Computed values

Formula	Space group	Case	Functional	Remark	Result
Ba5Ga2	Ibam	(100) surface	PBEsol	-	E_vac − E_F 2.30 eV
GdO	P3m1	-	r2SCAN	-	average volume per atom 17.7 Å³ per atom
Pb2Lu2O7	Fd-3m	-	r2SCAN	-	average volume per atom 13.4 Å³ per atom
Al8NbMo3N16H8	P-3m1	-	r2SCAN	-	magnetization M 0.00 μB/atom
ScPtP	P63mc	-	r2SCAN	-	magnetization M 0.00 μB/atom
Cu3Zr8N12	R-3m	-	r2SCAN	-	crystallographic density D_x 5.70 g/cc; E_hull (compound itself excluded from the hull) 129 meV atom⁻¹; cohesive energy per atom 6.32 eV per atom; DOS at the Fermi level 0.56 per eV per atom
TmMgAu2	Fm-3m	-	r2SCAN	4f moments left out	magnetization M 0.00 μB/atom
Na3Y4AgSe2S6	R-3m	-	HSE06	-	calculated bandgap energy 2.87 eV
Ti6InGa	Cmmm	(101) surface	r2SCAN	-	surface energy σ 1.77 J m⁻²
Ta3Co3GaSiAs (110) surface	P212121	treated as non-magnetic	r2SCAN	-	E_vac − E_F 4.52 eV
CeNiZn	P-62m	-	r2SCAN	-	largest local moment 0.37 Bohr magnetons; spontaneous magnetization 0.09 T; abs(P(E_F)) 20 %; E(lowest non-FM order) − E(FM) 4 meV per magnetic atom
Ba4GeO3	P21/m	(101) surface	RPBE	on (101), N next to Ba, H to O	RPBE dissociative adsorption energy of NH3 (adjacent fragments) -0.36 eV
BiRhO3	Pnma	-	HSE06	-	average volume per atom 12.0 Å³ per atom
Mg2HgZnTe4	I-42m	face: (0 0 1)	r2SCAN+rVV10	-	area-weighted mean surface energy from the Wulff construction 0.39 J m⁻²; dominant facet family's share of the equilibrium crystal shape (ECS) area 50 %; flatness of the equilibrium crystal shape 1.17; elongation of the Wulff shape 1; equilibrium morphology sphericity 0.91; formation energy of a 5 nm nanoparticle -0.570 eV per atom
Ac4Pd2ThTe8	I-4	-	r2SCAN+rVV10	-	bulk elastic modulus 53 GPa
CaPm31N31S	P1	-	HSEsol	-	average volume per atom 16.3 Å³ per atom